According to DFT (r2SCAN), Ba2MnPt4Sn3 (P-4m2, tetragonal) has a net magnetic moment μ of 0.00 μB per atom.

At the DFT (r2SCAN) level, MgAlGe (Pnma, orthorhombic) shows an EFG tensor eigenvalue Vzz for Mg of -0.57 ×10²¹ V/m², a quadrupole asymmetry parameter for magnesium of 0.55, a magnitude of e²qQ/h at the Mg site of 2.72 MHz, a maximum magnesium nuclear quadrupole resonance (NQR) frequency of 0.775 MHz, an EFG tensor eigenvalue Vzz for Al of 0.49 ×10²¹ V/m² and a quadrupole asymmetry parameter for aluminum of 0.04.

According to r²SCAN+rVV10, Ba2AlCrTe5 (Cmc21, orthorhombic) has a stiffness coefficient c44 of 13.7 GPa, a stiffness coefficient c55 of 30.0 GPa and a stiffness coefficient c66 of 19.8 GPa.

At the r²SCAN+rVV10 level, C15H15N5O4 (P-1, triclinic) shows a cell volume per atom of 9.0 Å³/atom.

According to r²SCAN+U, LiYMo3O8 (P3m1, trigonal) has an in-plane electron effective mass m*ab of 5.3 m0 and a me* along c of 13 m0.

At the DFT (r2SCAN) level, Zr5Pd9P7 (Amm2, orthorhombic) shows a worst-axis ρ0λ of 80.3 ×10⁻¹⁶ Ω m².

According to r²SCAN+U, Sr3Co2TaO9 (C2, monoclinic) has an EFG tensor eigenvalue Vzz for Co of 10.5 ×10²¹ V/m², a quadrupole asymmetry parameter for cobalt of 0.20, a magnitude of e²qQ/h at the Co site of 107 MHz, a maximum cobalt nuclear quadrupole resonance (NQR) frequency of 22.9 MHz, an EFG tensor eigenvalue Vzz for Ta of -3.07 ×10²¹ V/m² and a quadrupole asymmetry parameter for tantalum of 0.87.

According to hybrid DFT (HSE06), NH4AgMoSe4 (P1, triclinic) has a calculated smallest direct gap of 1.74 eV and a calculated SOC-corrected band gap of 1.39 eV.

At the hybrid DFT (HSE06) level, C2H4N8O2Rb2 (P21/c) shows a calculated band gap of 5.34 eV.

At the r²SCAN with spin–orbit coupling level, Ba5CaTe6 (C2/m, monoclinic) shows a spin splitting of the valence band of 0.00 meV, a VB spin-splitting coefficient α of 0.00 eV Å, a conduction-band spin splitting of 0.00 meV and a linear spin-splitting coefficient of the conduction band of 0.00 eV Å.

According to DFT (r2SCAN), La2MnZnC (P4/mmm, tetragonal) has a width of the hyperbolic frequency range of 0.00 eV and an average interband ε₂ between 800 and 2500 nm of 33.

According to DFT (r2SCAN), Hf2Mn3Si (C2/m, monoclinic) has a density of states at the Fermi level with spin-orbit coupling of 0.66 per eV per atom and a cohesive energy with SOC of 4.80 eV per atom.

At the hybrid DFT (HSE06) level, RuIBr2 (Amm2, orthorhombic) shows a calculated smallest direct gap of 0.65 eV, a calculated SOC-corrected band gap of 0.77 eV and a calculated minimum direct band gap with spin-orbit coupling of 0.80 eV.

According to r²SCAN+rVV10, Se2F (P1) has a me* at 2° from [1−1−1] of 0.44 m0, an electron mass in a direction 25° away from the perpendicular to the b–c plane of 0.54 m0 and a me* at 20° from [110] of 11 m0.

At the r²SCAN+rVV10 shifted to the HSE06 gap level, Tl2TeOF4 (Cmcm, orthorhombic) shows an energy at which direct absorption first reaches 1 per micrometre of 4.60 eV, a calculated absorption onset relative to the band gap of 0.09 eV, an energy at which direct absorption first reaches 10 per micrometre of 5.00 eV, a 589 nm absorption coefficient due to k-conserving transitions of 0.00 per μm and an ideal solar cell efficiency for a 0.5 μm thick absorber with direct absorption only of 0.0 %.

According to r²SCAN+U, Sr2Mn2O5 (Ima2) has a dNN(Mn–O) of 1.87 angstrom and a dNN(Sr–O) of 2.46 angstrom.

At the DFT (r2SCAN) level, Ca2Pt3AuSn4 (P-4m2, tetragonal) shows an unscreened plasma energy of the conduction electrons of 4.84 eV, a minimum Drude plasma frequency over polarization directions of 3.03 eV, a lowest plasmon energy of 12.24 eV, a plasmonic quality factor −ε1/ε2 at 633 nm of 0.58, a solar absorptance αs (opaque) of 35 % and a T_vis of a 10 nm film of 34 %.

According to DFT (r2SCAN), Rb2Pb2Ti2O7 (P-3m1, trigonal) has an E_f of -2.41 eV per atom.

At the DFT (r2SCAN) level, Hf4In5Ga2 (P2/m, monoclinic) shows a DOS at the Fermi level of 0.35 per eV per atom.

According to r²SCAN+rVV10, Cs2La2CeSe6 (C2/m, monoclinic) has a shear modulus of 15.1 GPa, an E-modulus of 38.5 GPa, a Poisson's ratio of 0.27, a ρ of 4.64 g cm⁻³, a B of 27.8 GPa and an A^U of 0.86.

At the DFT (r2SCAN) level, LaMnN3 (P-1, triclinic) shows a per-atom electron population of the occupied La(5d) states of 1.5, an occupied La 5d band centre relative to the VBM of -3.30 eV, a per-atom electron population of the occupied La(4f) states of 0.2, an occupied La 4f band centre relative to the VBM of -1.99 eV, a per-atom electron population of the occupied Mn(3d) states of 5.4 and an occupied Mn 3d band centre relative to the VBM of -2.50 eV.

At the hybrid DFT (HSE06) level, Tl2CdGeS4 (I-42m, tetragonal) shows a calculated smallest direct gap of 1.47 eV, a calculated SOC-corrected band gap of 1.25 eV and a calculated minimum direct band gap with spin-orbit coupling of 1.25 eV.

According to DFT (r2SCAN), Sc4P3S (Cmmm) has an unscreened plasma frequency of 4.11 eV, an rms electron group velocity at EF of 7.42 ×10⁵ m/s, a ρ·λ of 21.8 ×10⁻¹⁶ Ω m², a minimum plasma energy ħω_p of 4.07 eV, a Drude plasma energy (maximum over directions) of 4.15 eV and a figure of merit ρλ along the optimal transport axis of 21.4 ×10⁻¹⁶ Ω m².

At the DFT (r2SCAN) level, Mg2Ir5BeB2 (P4/mbm, tetragonal) shows a density of states at the Fermi level with spin-orbit coupling of 0.39 per eV per atom and a cohesive energy with SOC of 5.69 eV per atom.